First-principles data

Crystal; Space group; System; Functional; CBM depth below vacuum [eV]
rhombohedral Ba3SrIrO6; R-3c, rhombohedral; (10-11) slab, outermost layer O, subsurface BaSr, from the bulk band edges; HSE06; 1.27